crystal, functional, result
"B-doped a-Ti0.33(Si,Ge)0.67/Si0.5Ge0.5 contact sample 4 (dopant on Si site 2, plane 4, coordination: 3 Ge + 1 Si)", "r²SCAN (VASP, relaxed, force limit: 0.01)", dopant segregation energy referenced to the bulk -0.256 eV; ΔΦ_Bn 0.686 eV; dopant-induced volume change -10.0 Å^3
"Se for Si in plane 5 (site 1, with 2 Ge and 2 Si as neighbours) at a contact of amorphous Ti0.50(Si,Ge)0.50 on Si0.5Ge0.5, sample 2", "r²SCAN (VASP, relaxed)", dopant segregation energy referenced to the bulk -0.28 eV; ΔΦ_Bn -0.510 eV; dopant-induced volume change 8.12 Å^3
"Ga substituting for Si in the amorphous Ti0.50(Si,Ge)0.50 film of a contact to Si0.5Ge0.5 (sample 7, site 11, 7 Ti and 2 Si neighbors)", HSE06 + spin-orbit coupling, dopant segregation energy referenced to the bulk -0.352 eV; ΔΦ_Bn 0.0148 eV
S_Si defect coordinated to 2 Pt and 2 Si at site 1 in plane 1 of Si/a-Pt0.50Si0.50 junction sample 3, "PET-MAD (a learned potential, unrelaxed)", dopant segregation energy referenced to the bulk -1.37 eV